Calculated properties

compound; space group; case; theory; remark; result
ordered AlP0.5As0.5; R3m; germanium substituting for phosphorus, +1.2% biaxial strain in the (0001) plane (cubic {111}), 1 in 7 substituted; DFT (PBE); doubtful: the moment doesn't fit the electron count, so bands are partly filled on this k-mesh; "calculated largest E_g near the Fermi energy 1.083 eV; calculated electronic gap between occupied and empty levels 0.000 eV"
GeSiN2O; -; (100)-cut slab, ≈10-Å-thick layer with the outermost N substituted by P, indices in the ordered crystal's lattice basis; DFT (PBEsol); -; calculated band gap E_g 1.92 eV